Within PET-OMat-S (machine-learned potential), rhombohedral CaPdCuZn (R3m) is found to have a bulk modulus of 46 GPa. Within hybrid DFT (HSE06), the (111) facet of cubic Hf2Ru6C (Fm-3m) (13.7 Å film) is found to have a D(E) averaged from about 0.2 eV below to about 0.2 eV above E_F of 0.646 states/eV per atom. A tellurium atom occupying a selenium lattice site (Te_Se) (next to 2 Ba, 1 Ca and 3 Sr) in monoclinic BaSr2CaSe4 (P2/m) (1 in 16) was studied in DD-RSH-CAM, where its theoretical largest gap near E_F equals 3.491 eV and its theoretical energy gap between occupied and unoccupied states equals 3.491 eV. A (010)-oriented film of TiNb3Ga2 (about 13 Å thick (on the ordered crystal's own axes), with In for the outermost Ga) was studied in DFT (LDA), where its D(E) averaged from about 0.2 eV below to about 0.2 eV above E_F equals 0.965 states/eV per atom. Within SevenNet-l3i5 (machine-learned potential), tetragonal Hf2Ta2NbC5 (I4/mmm) is found to have a bulk modulus of 279 GPa. Within PET-OMAD-S (machine-learned potential), the (11-20) surface of TaWN (P3m1) (6.1 Å film) is found to have a surface formation energy of 2.52 J/m2. layered hexagonal MgMoN2 was studied in B3LYP, where its theoretical largest gap near E_F equals 1.708 eV and its theoretical energy gap between occupied and unoccupied states equals 1.708 eV. The (001) facet of monoclinic Mg8Rh2Au (C2/m) (18.5 Å film) was studied in hybrid DFT (HSE06), where its workfunction equals 3.56 eV. Within r²SCAN+D3(BJ), a neutral H interstitial in Hf2SnGeO8 (P2/m) (24-atom cell) is found to have a theoretical largest gap near E_F of 2.856 eV and a theoretical energy gap between occupied and unoccupied states of 0.000 eV. A (110)-oriented film of PtZnIn (about 11 Å thick, with Ga for the outermost In) was studied in hybrid DFT (HSE06) (remark: doubtful: the k-mesh, or the interpolation on it, may be too coarse), where its workfunction equals 4.29 eV. ScAlO3 perovskite (Pnma) was studied in hybrid DFT (HSE06), where its E_f equals -3.43 eV atom⁻¹. Within DFT (LDA), an antimony atom occupying a selenium lattice site (Sb_Se) (site 1 of 3) in monoclinic Cd4Se3Te (Pc) (1 in 12) is found to have a theoretical energy gap between occupied and unoccupied states of 0.000 eV.